First-principles data

With PBEsol on HSE06 geometries, we obtain for the S–vacancy complex (S_O–V_Zn) in wurtzite zinc monoxide (space group P6_3mc) (charge -1, spin 1/2, about Cs symmetry, nucleus: Zn with 4 O at 1.90 to 2.03 Å, 4.14 Å from the atom with the most spin, mean of 2 alike) (remark: this charge is never the stable one) a ⁶⁷Zn quadrupolar coupling constant CQ of -13.9 MHz and a spin density integrated over the atom's Voronoi cell of 0.005 electrons.